First-principles data

Task: estimate the r²SCAN result for Ca3Y3Al2 [Im-3m].
Answer: density 3.14 g/cm^3, formation energy with respect to competing phases 151 meV atom⁻¹, cohesive energy per atom 3.32 eV per atom and density of states at the Fermi energy 0.59 per eV per atom